According to transition-state theory on r2SCAN+rVV10, the reaction Mo(cht)(CO)3 → C10H7MoO3* + H* (by C-H scission; Mo(cht)(CO)3 = tricarbonyl(cycloheptatriene)molybdenum) at a full inhibitor layer of acetylacetone (enol) (bound by Hacac → C5H7O2* + ½ H2; 2.7 per nm²), less one molecule per cell, on clean tungsten (110) surface (1.48 nm² supercell, gas pressure 10 Pa) (remark: not checked against measurements; assumes that the H is carried off; with estimated vibrations) has a log10 of the net rate per site in s⁻¹, ignoring competing reactions (150 °C) of 4.2, a log10 of the net rate per site in s⁻¹, ignoring competing reactions (250 °C) of 4.1 and a log10 of the net rate per site in s⁻¹, ignoring competing reactions (350 °C) of 4.1. At the transition-state theory on rev-vdW-DF2//r2SCAN+rVV10 level, the reaction O-H* + InMe3 → O-InMe2* + CH4 (InMe3 = trimethylindium) on amorphous SiO2 with 4.1 OH per nm² (1.45 nm² cell, gas at 10 Pa) (remark: this method missed its lab check on sticking probabilities; one patch of a glass that a learned potential made; the slab has a lower form) shows a Arrhenius activation energy of the reaction from the adsorbed state (250 °C) of 0.01 eV, a log10 of the rate constant of the reaction from the adsorbed state in s⁻¹ (250 °C) of 12.6, a log10 of the reverse rate constant in s⁻¹ (250 °C) of -2.3 and a log10 of the reaction probability per collision (250 °C) of -0.6. According to HSE06 (relaxed in HSE06) + transition-state theory with r2SCAN prefactors, V_O + 2H defect complex in low-density amorphous InGaZnO₄ (4.75 g cm⁻³) (site-averaged value) (remark: a learned potential made the glass; not checked against measurements; a larger cell would probably lower r2SCAN's barrier at some sites) has a log10 of the lowest-barrier hop's rate per second (charge 0, from two H on metals to H2, at 100 °C) of -3.5, a log10 of the lowest-barrier hop's rate per second (charge 0, from two H on metals to H2, at 250 °C) of 1.4 and a log10 of the lowest-barrier hop's rate per second (charge 0, from two H on metals to H2, at 400 °C) of 4.1. At the PBEsol level, the band of the symmetric C-H stretch of CH3 bonded to N (4 modes per cell) at the reacting site after the step N-H* + Hf(NMe2)4 → N-Hf(NMe2)3* + HNMe2 on (0001) face of beta-Si₃N₄ carrying 6.0 NH₂ sites and 6.0 NH sites per nm² (cell covering 1.5 square nanometres) (remark: not checked against measurements; the product may have lower forms; rough, from few k-points) shows an infrared intensity (per cell, summed over both in-plane directions) of 580 km/mol. At the RPBE level, ordered As-for-Si substitution (1 per 32 Si sites) in Si (space group Fd3̄m) (Si₃₁As (I4̄3m), uncharged cell, pure shear stress on (111) along [112̄], other stresses zero) shows a true shear stress (at 21% shear strain) of 6.73 GPa, a true shear stress (at 24.5% shear strain) of 7.23 GPa, a true shear stress (at 28% shear strain) of 7.50 GPa, a true shear stress (at 31.5% shear strain) of 7.40 GPa, a true shear stress (at 35% shear strain) of 7.37 GPa and a true shear stress (at 38.5% shear strain) of 7.28 GPa. At the harmonic transition-state theory on optB88-vdW//rev-vdW-DF2 level, the N(CH₃)₂ detachment step on Al–Rh-terminated RhAl(110) (AlCp(N(CH₃)₂)2* → AlCp(N(CH₃)₂)* + N(CH₃)₂*) (remark: the same calculation in rev-vdW-DF2 missed its lab check on barriers) shows a log10 of the forward rate constant in s⁻¹ (200 °C) of 9.2, a log10 of the forward rate constant in s⁻¹ (300 °C) of 10.2, a log10 of the forward rate constant in s⁻¹ (400 °C) of 10.9, a log10 of the backward rate constant in s⁻¹ (300 °C, per site at unit coverages) of 6.1 and a log10 of the reaction probability per collision from the gas (300 °C) of 0.0. According to ωB97M-V/SMD//B3LYP-D4 with no outer waters, the aqueous [InCl₃(H₂O)₃] complex (distorted octahedron, spin multiplicity 1) has a Wiberg bond order from In to Cl of 0.65 and a Wiberg bond order from In to water of 0.23. At the r2SCAN level, the C–Cu complex (C_O–Cuᵢ) in monoclinic HfO₂ (space group P2₁/c) (lowest-energy structure taken separately for each charge) (remark: not checked against measurements) shows a lowest principal value of the elastic dipole (positive if it expands the crystal) (charge -1, Fermi level at the valence band top) of 12.0 eV, a middle principal value of the elastic dipole (positive if it expands the crystal) (charge -1, Fermi level at the valence band top) of 13.9 eV and a highest principal value of the elastic dipole (positive if it expands the crystal) (charge -1, Fermi level at the valence band top) of 22.0 eV. According to optB88-vdW//rev-vdW-DF2, CNC(CH₃)NC on Ru(0001) (remark: the same calculation in rev-vdW-DF2 missed its lab check) has a formation energy (against CH4(g), NH3(g) and H2(g)) of 4.58 eV. According to transition-state theory on r2SCAN+rVV10, the etch step (*Ge)SiF3 + *Ge-F → *Ge + *Ge + SiF4(g) (SiF4 leaving, with a neighbour's F; once the site has reacted with 2 F2) on Si₀.₅Ge₀.₅(100) 2×1 with a single F bonded to each dimer atom (site with one Si atom initially bonded to three F (1.56, 1.59, 1.59 Å) and one Ge (2.36 Å), 1.22 nm² surface cell) (remark: this method missed its lab check on barriers; one random arrangement of the alloy) has a log10 of the rate constant of crossing the barrier in s⁻¹ (25 °C) of 2.7, a log10 of the rate constant of crossing the barrier in s⁻¹ (250 °C) of 7.0 and a log10 of the rate constant of crossing the barrier in s⁻¹ (600 °C) of 9.3. At the RPBE//rev-vdW-DF2 level, the reaction Mo((CH3)3CN)2(N(CH3)2)2* → Mo((CH3)3CN)2(N(CH3)2)* + N(CH3)2* on Mo(110) precovered with 9.1 H per nm² (1.75 nm² of surface per periodic cell) shows an energy of the transition state relative to the gas-phase reactant of 0.82 eV and an energy of the transition state less that on the clean surface, both relative to the gas of 0.61 eV. At the LAK on r2SCAN geometries level, a Zn atom (bonded to 4 O at 1.94 to 2.10 Å) in amorphous In-Ga-Zn oxide (In:Ga:Zn = 5:1:3) (defect-free, quenched sample 2) (remark: such values missed their lab check; a learned potential made the glass) shows a quadrupole coupling C_Q of ⁶⁷Zn of 14.8 MHz. According to r2SCAN with HSE06 band edges, interstitial Cu in rhombohedral BaTiO3 (space group R3m) (remark: a further charge may be stable; a lower state may be missing) has a highest stable charge of 3 e and a lowest stable charge of 0.00 e. According to r2SCAN, a Ga atom (neighbours O at 1.86, 1.86, 1.87 and 1.98 Å; H at 1.81 Å; nearest metal In at 2.97 Å; 1.81 Å from the defect) at interstitial H (charge -1; as H on metal; nearest metals Ga at 1.8 Å, In at 1.9 Å, In at 2.7 Å, Ga at 2.9 Å and Ga at 3.4 Å) in amorphous oxide of In and Ga in the atomic ratio 1:2 (remark: such values missed their lab check; a learned potential made the glass; usually not the lowest form at this charge) has a quadrupole coupling C_Q of ⁷¹Ga of -10.1 MHz and a field-gradient asymmetry η of 0.77. According to r2SCAN+rVV10, the reaction Si-H* + RuCp2 → Si-Ru(C5H5)* + CpH (RuCp2 = bis(cyclopentadienyl)ruthenium) on 4H-SiC(0001) surface with each outermost Si atom capped by a single H (cell footprint 0.98 nm²) (remark: on the hexagonally stacked one of this polytype's two terraces) has a length of the new Ru-Si bond in the product of 2.43 Å. According to HSE06 on r2SCAN+rVV10 geometries, wurtzite AlN with La on 8.33% of the cation sites ((0001) film at +3% biaxial strain, one quasi-random Al44La4N48 cell, lowest unconstrained path found for polarization reversal in 48 formula units) (remark: not checked against measurements) has a switching barrier of 51.8 meV per formula unit. At the rev-vdW-DF2//r2SCAN+rVV10 level, the reaction Ge2H6(g) → GeH3* + GeH3* (dissociative adsorption) at the two atoms of one dimer (bare Si and bare Si) on H-precovered Si(001)-(2×1), reaction site excepted, with one Ga atom in the subsurface directly under the site (cell cross-section 2.36 nm² parallel to the surface) (remark: not checked against measurements) shows an adsorption energy before reaction (negative if bound) of -0.41 eV and a reaction energy (from the separated reactants to the product, at the best site found) of -1.88 eV.